CoNi3F4Br4 (Cm) / r²SCAN (remark: not the ground state; doubtful: it includes the strain energy of another functional's geometry) / energy of mixing from CoFBr and NiFBr in the P21/m structure 2.084 meV/atom